{"formula": "diamond cubic Si", "sg": "Fd-3m", "case": "Al on Si's site next to Ga on Si's site, charge -1, spin 1/2, about C3v symmetry, nucleus: Si with 4 Si at 2.35 to 2.36 Å, 5.83 Å from the atom with the most spin, mean of 3 alike", "xc": "PBEsol on HSE06 geometries", "net spin on the atom (in its Voronoi cell) [electrons]": 0.014}